## YInN2 (R-3m), on the lattice of ScInN2
PBEsol results
static dielectric constant: 25.0

## Ga2Al3Sb5 (Imm2), -2.25% biaxial strain in the (100) plane, other dimensions held
HSE06@PBE results
calculated bandgap energy: 1.30 eV

## SnGe (I-4m2), -1% biaxial strain in the (110) plane
PBE results
calculated bandgap energy: 0.00 eV

## AgCu$_{2}$Ge (Pm, no. 6), in the AgCu$_{2}$Sn lattice
PBE results
density of electronic states g(E) within roughly 0.2 eV on either side of the Fermi level: 0.314 states/eV per atom